Formula & Symmetry & Functional & Lowest optical phonon frequency at Γ (imaginary shown as negative) [cm-1] \\
\hline
Ta4C3Si & P63/mmc & DFT (PBEsol) & 51.65 \\